1. an O vacancy with added H near the interface of monoclinic HfO2(001) on amorphous SiO2, 2.5 Å into the monoclinic HfO2 from interface 1: hybrid DFT (HSE06) (remark: one site in one model; includes a wider rearrangement of the stack; not checked against measurements) binding energy (positive if bound) relative to interstitial H 4.7 Å into the monoclinic HfO2 (Fermi level at the CBM of monoclinic HfO2) 0.36 eV